crystal  space group  system  theory  remark  result
Sb4Te3  R-3m  Mn substituting for Sb (6-fold site), 1 in 28  DFT-r2SCAN  doubtful: the moment doesn't fit the electron count, so bands are partly filled on this k-mesh  net spin magnetization integrated over the cell 4.5 Bohr magnetons; largest local spin magnetic moment μ_spin 4.508 Bohr magnetons
UCu2As2  P-3m1, no. 164  point defect Sn(As), 1 in 18  DFT-r2SCAN  doubtful: it includes the strain energy of another functional's geometry  ΔE_sub 2.30 eV